DFT results

Calculations on Li2BaSrBi2 [P-3m1, #164] with DFT-HSE06 yield a volume per atom of 31.3 Å³/atom.
Calculations on YPt3As [I4mm] with r2SCAN+SOC yield a volume per atom of 18.2 Å³/atom.
With DFT-r2SCAN, we obtain for Ba4SrCaN2Bi2 [Cmmm, #65] a volume per atom of 31.6 Å³/atom.
With DFT-r2SCAN, we obtain for Ca3NiCu [P21/m] a volume per atom of 25.3 Å³/atom.